First-principles data

| compound | method | nearest-neighbor Cu–Ta distance [Å] |
|---|---|---|
| Cu in place of one Ta atom 0.6 Å below the N-terminated ε-TaN(10-11) surface | rev-vdW-DF2 | 2.66 |